First-principles data

| Formula | Space group | Case | Method | Cell volume per atom [Å³ per atom] |
|---|---|---|---|---|
| BaSrZr2O6 | Imm2 | at 16 GPa | PET-OMat-S (machine-learned potential) | 13.4 |